- non-crystalline SiO2, one Kr atom, most favorable site in one cell, center to nearest glass atom 3.05 Å before insertion, shortest contact after insertion 3.13 Å for Kr–O: r²SCAN+rVV10 (remark: not checked against measurements; a learned potential made the glass) binding energy of the dissolved species in the host (free gas as zero, negative if bound) -0.19 eV, ZPE correction to the solution energy 0.01 eV
- Al3Sc (space group #221), interstitial B, lowest-energy site, B coordinated by 4 Al and 2 Sc, B from B2H6 with H2 as by-product: DFT-r2SCAN (remark: not checked against measurements) energy of solution ΔE_sol (ZPE not included) 1.68 eV, heat of solution with zero-point correction 1.36 eV